ωB97M-V//ωB97X-D3(BJ) predicts that gaseous OsMe2 (name: dimethylosmium) has a Os 5d share of the extra electron's orbital in the relaxed anion of 99 % and a root-mean-square radius of the extra electron's orbital in the relaxed anion of 1.2 Å.
ωB97M-V//ωB97X-D3(BJ) gives gaseous OsH4 (name: osmium tetrahydride) a Os 5d share of the extra electron's orbital in the relaxed anion of 68 %, a H 1s share of the extra electron's orbital in the relaxed anion of 25 %, a share of the extra electron's orbital in the relaxed anion that lies outside the free atoms' occupied shells of 7 % and a root-mean-square radius of the extra electron's orbital in the relaxed anion of 1.6 Å.
ωB97M-V//ωB97X-D3(BJ) predicts that gaseous OsMe (name: methylosmium) (remark: a ground state's spin is unsure) has a Os 5d share of the extra electron's orbital in the relaxed anion of 95 % and a root-mean-square radius of the extra electron's orbital in the relaxed anion of 1.3 Å.
ωB97M-V//ωB97X-D3(BJ) gives gaseous OsO2Cl2 (name: dichlorodioxoosmium) a Os 5d share of the extra electron's orbital in the relaxed anion of 50 %, a O 2p share of the extra electron's orbital in the relaxed anion of 42 %, a Cl 3p share of the extra electron's orbital in the relaxed anion of 6 % and a root-mean-square radius of the extra electron's orbital in the relaxed anion of 1.6 Å.
ωB97M-V//ωB97X-D3(BJ) gives gaseous OsH3 (name: osmium trihydride) (remark: a ground state's spin is unsure) a Os 5d share of the extra electron's orbital in the relaxed anion of 59 %, a Os 6s share of the extra electron's orbital in the relaxed anion of 33 %, a H 1s share of the extra electron's orbital in the relaxed anion of 5 % and a root-mean-square radius of the extra electron's orbital in the relaxed anion of 1.6 Å.